{"formula": "T-phase (P42/nmc) Hf0.5Zr0.5O2 (101) film with 6 layers of metal ions and vacuum on both sides", "case": "indexed on a 3.6 × 3.6 × 5.2 Å cell, Hf and Zr in alternate planes, bare, doped with 1 N for O and 1 F for O per 45 Å² cell, dopants in the outermost cation layer", "xc": "r²SCAN+rVV10", "remark": "not checked against measurements; the doped film is only metastable; the k-mesh can miss a band edge", "ionisation energy (face near the dopants) [eV]": 6.85, "ionisation energy (far face) [eV]": 7.10, "electron affinity (face near the dopants) [eV]": 2.53, "electron affinity (far face) [eV]": 2.78, "calculated band gap (counting any surface states) [eV]": 4.32}